First-principles data

| compound | symmetry | system | theory | remark | result |
|---|---|---|---|---|---|
| Ga₂MgSc₂ | P4/mbm | crystal structure from r2SCAN | PBEsol | - | product of bulk resistivity and electron mean free path for current along a, with constant mean free path 20.4 ×10⁻¹⁶ Ω m²; (ρ₀λ)_c, constant mean free path 11.8 ×10⁻¹⁶ Ω m²; ρ·λ (constant-MFP model, with ρ taken as 3/Tr σ) 16.4 ×10⁻¹⁶ Ω m² |
| Si | - | substitutional S, charge state +1, 1 unpaired electron, free-carrier scattering neglected, defect concentration 1 × 10²⁰ cm⁻³ | PBEsol (partly with r²SCAN force constants) + T-matrix and Boltzmann transport | the same calculation in r2SCAN missed its lab check on dopants that give free carriers; leaves out scattering by the defect's spin or reorientation; from a small supercell, whose images affect the defect strongly | average defect scattering rate of 1 THz phonons from the force-constant difference alone 0.37 ns⁻¹; average defect scattering rate of 1.5 THz phonons from the force-constant difference alone 2.2 ns⁻¹; average defect scattering rate of 2 THz phonons from the force-constant difference alone 9.8 ns⁻¹; average defect scattering rate of 3 THz phonons from the force-constant difference alone 130 ns⁻¹; average defect scattering rate of 4 THz phonons from the force-constant difference alone 79 ns⁻¹; average defect scattering rate of 6 THz phonons from the force-constant difference alone 69 ns⁻¹ |
| polar orthorhombic (Pca21) HfO2 with Nd on 6.25% of the cation sites and compensating vacancies on 1.56% of the O sites | - | (111) film at 0% biaxial strain, one quasi-random Hf30Nd2O63 cell, single domain, axis 1 the long one and 3 along the polarization as counted from fluorite | r²SCAN+rVV10 | not checked against measurements | piezoelectric constant e33 -1.44 C m⁻²; piezoelectric constant e31 -1.52 C m⁻²; piezoelectric constant e32 -1.50 C m⁻²; piezoelectric constant e15 -0.24 C m⁻²; piezoelectric constant e24 0.60 C m⁻² |
| gaseous ZrH3Cl | - | name: chlorotrihydridozirconium | ωB97M-V//ωB97X-D3(BJ) | - | H 1s component of the MO emptied upon vertical ionization 62 %; Zr 4d component of the MO emptied upon vertical ionization 29 %; rms radius of the orbital vacated by ionization without geometry relaxation 1.8 Å |
| perovskite modification of SrTiO₃ | - | (111) film clamped to the lattice of SrIrO3, space group Cc, pseudocubic axes a ≤ b ≤ c, single domain at 0 K and fixed strain | PBEsol | the same calculation in r2SCAN+rVV10 missed its lab check; functionals disagree over twofold along one direction; functionals disagree on how polar it is; the cell is polar, so this may be a frozen ferroelectric's response; its symmetry isn't settled; omits the quantum motion that keeps real SrTiO3 non-polar | isotropic average of the static dielectric tensor 239; static dielectric constant εs normal to the film plane 159; εs along a 149; static permittivity in the b direction 284; static dielectric tensor component εcc 284 |
| Mo | - | Ru–vacancy pair, in the lowest-energy configuration along its migration path | PBEsol | a rival form or path lies close; this method missed its lab check | relaxation volume -7.7 Å^3 |
| a-SiO₂ slab with 4.1 surface OH per nm² | - | reaction O-H* + MoO2Cl2 → O-MoO2Cl* + HCl at a full inhibitor layer of butylphosphonic acid (bound by BuPO3H2 + OH* → PC4H10O3* + H2O; 3.4 per nm²), less one molecule per cell,, 1.45 nm² periodic slab model | r²SCAN+rVV10 | not checked against measurements; one patch of a glass that a learned potential made; the separated products may be too high; the slab has a lower form | reaction energy between isolated reactants and isolated products -0.21 eV |
| low-density a-InGaZnO₄ (ρ = 5.53 g/cm³) | - | O atom (bonded to 2 In, 1 Ga and 1 Zn; 2.94 Å from the defect) at an O vacancy holding two H (charge +2; as one H on metal and a hydroxyl; the missing O was bonded to 2 In and 2 Zn; nearest metals In at 1.9 Å, In at 2.1 Å, Zn at 2.4 Å, Zn at 3.1 Å and Ga at 3.6 Å) | LAK on r²SCAN geometries | such values missed their lab check; a learned potential made the glass; the sign means little, as η is near 1 | nuclear quadrupole coupling constant C_Q of ¹⁷O 2.68 MHz |
| amorphous In-Zn oxide (In:Zn = 1:1) | - | Zn atom (bonded to 4 O; 3.53 Å from the defect) at an O vacancy (charge 0; the missing O was bonded to 2 In and 1 Zn; nearest metals Zn at 1.7 Å, In at 1.7 Å, In at 2.1 Å, In at 3.2 Å and In at 3.4 Å) | LAK on r²SCAN geometries | such values missed their lab check; a learned potential made the glass | ⁶⁷Zn quadrupole coupling constant (C_Q) -28.6 MHz |
| substitutional N at the Ni site 3.8 Å below the Si-terminated NiSi₂(111) surface | - | N moves off-site on relaxation | rev-vdW-DF2 | this method missed its lab check on pure metals; a whole plane shifted sideways, so it may depend on the slab's size | substitutional formation energy E_f (μ_N from gaseous NH₃ minus 3/2 H₂, μ_Ni from ferromagnetic solid Ni) 2.98 eV |
| the gas-phase dissociation InEtCl⁻ → InEt + Cl⁻ | - | - | ωB97M-V//ωB97X-D3(BJ) | not checked against measurements | ΔE_diss(0 K) 1.36 eV |
| a-Al₂O₃ slab with 7.2 surface OH per nm² | - | reaction EtOH → OEt* + H* (by O-H scission; EtOH = ethanol), 1.11 nm² periodic slab model | r²SCAN+rVV10 | not checked against measurements; one patch of a glass that a learned potential made; the product is barely a minimum; the slab has a lower form | reaction energy with the products still adsorbed, referenced to the separated reactants -0.61 eV |